Calculated properties

| crystal | case | functional | remark | reaction energy to the adsorbed products, relative to the separated reactants [eV] | reaction energy from the separated reactants to the separated products [eV] | desorption energy E_des of the gas-phase product [eV] |
|---|---|---|---|---|---|---|
| amorphous Ta2O5 surface bearing 4.7 OH groups per nm² | reaction OH* + BuPO3H2 → O2P(OH)Bu* + H2O (BuPO3H2 = butylphosphonic acid), slab cell with a surface area of 1.27 nm² | HSE06-D3(BJ)//r2SCAN+rVV10 | not checked against measurements; one patch of a glass that a learned potential made; the slab has a lower form | -2.22 | -1.01 | 1.21 |